- bare Mo(110) versus amorphous Si3N4 with 4.3 NH2 and 4.3 NH per nm², initial uptake of MoCl5 after the inhibitor 1,3-dimethylimidazol-2-ylidene (100 Pa; a full layer wherever it stays), precursor at 10 Pa: transition-state theory on rev-vdW-DF2//r²SCAN+rVV10 (no better than guessing on published processes) (remark: this method missed its lab check on sticking probabilities; first steps on ideal surfaces, not a film's selectivity; one patch of a glass that a learned potential made; the limits are for a further step that takes 1 s or no time; the slab has a lower form; this approach missed its lab check on selectivity; uptake on Mo(110) may be too high; uptake on Si3N4 may be too high) lower limit of log10 of the uptake-rate ratio Mo(110)/Si$_3$N$_4$ at 550 °C -5.9, orders of magnitude by which uptake on Mo(110) is faster than on Si$_3$N$_4$ at 550 °C, upper limit 1.4